{"formula": "monoclinic Ge2InSbTe5", "sg": "Cm", "xc": "PBE", "unit cell dimension a [angstrom]": 13.48, "unit-cell parameter b [angstrom]": 6.108, "lattice constant c [angstrom]": 9.895, "ρ [g cm⁻³]": 5.743, "⟨dNN⟩ [angstrom]": 2.811, "In–neighbour distance averaged over the 6 closest atoms [angstrom]": 3.103, "observed": "Ge2InSbTe5 (trigonal, P-3m1): density = 6.4356 g/cm³ (X-ray density from lattice parameters)"}